Formula  Symmetry  System  Method  Remark  Result
CaCoPtSi₂  I-4m2, #119  -  hybrid DFT (HSE06)  -  net spin moment 0.30 μB/atom
AgCu2GaTe4  I-42m  -  MACE-MPA-0 (machine-learned potential)  -  lowest zone-center optical phonon frequency (negative if imaginary) 46.98 cm-1
W3VCrN5  R3m  at 1.5 GPa  PBEsol+DMFT  not the ground state  largest long-lived d-shell local moment in the paramagnetic state 2.687 μ_B; max. instantaneous d moment 2.942 μ_B
BaPbTi₂O₆  Amm2, #38  -  PET-OMAD-S (machine-learned potential)  -  average volume per atom 12.6 Å³ per atom